[r2SCAN] Pd2CoTi3 (P4/mmm), (101)-oriented surface, slab thickness = 10.8 Å (remark: doubtful): calculated bandgap energy = 0.0 eV
[HSE06] VGeSb, (100)-oriented slab, around 7 Å in thickness, indices relative to the ordered structure's axes, outermost V exchanged for Ti: calculated bandgap energy = 0.0 eV
[rev-vdW-DF2] Cu2Mg2Ca (C2/m), (001)-oriented surface, slab thickness = 10.0 Å: calculated bandgap energy = 0.0 eV
[HSE06] Zn2Cd3Se3S2 (Cm): calculated bandgap energy = 1.8 eV
[BEEF-vdW] LiAuS2 (C2/m), (010) surface, 12.4 Å film: calculated bandgap energy = 0.4 eV
[HSE06] CoSc5 (C2/m): calculated bandgap energy = 0.0 eV
[r²SCAN+rVV10] V2MoMn (Pmma): calculated bandgap energy = 0.0 eV
[HSE06] W5Ag3 (Immm), (010) surface, 11.3 Å film: calculated bandgap energy = 0.0 eV
[HSE06] InPd, (001)-oriented slab, thickness ≈ 10 Å, Sn substituted for the outermost In: calculated bandgap energy = 0.0 eV
[PBEsol] RbCsBr2F2 (Cmcm): calculated bandgap energy = 2.4 eV
[HSE06] Sn2Te2Se (R-3m), 2D sheet, number of layers: 2: calculated bandgap energy = 0.0 eV
[TM] AlGeP (P3m1), (11-20) surface, 7.8 Å film: calculated bandgap energy = 0.6 eV
[rVV10] ordered Mo0.25W0.75Te2 (Pm): calculated bandgap energy = 0.0 eV
[HSE06] SnNi2Yb (Pm-3m): calculated bandgap energy = 0.0 eV
[LDA] HgGeS (P3m1), (11-20)-oriented surface, slab thickness = 5.3 Å: calculated bandgap energy = 1.0 eV
[PBEsol+DMFT] Fe5C2 (C2/c): calculated bandgap energy = 0.0 eV